Calculations on randomly distributed H_N substitutional defects in trigonal Ta2N [P-3m1] (18% of N sites, equivalent to 6.1 per 100 total lattice sites) with GGA-PBEsol yield a typical distance from H to the nearest H of 2.99 Å, a typical distance from H to the nearest N of 3.02 Å, a typical distance from H to the nearest Ta of 2.13 Å, a typical distance from N to the nearest N of 3.04 Å, a typical distance from N to the nearest Ta of 2.14 Å and a typical distance from Ta to the nearest Ta of 2.95 Å.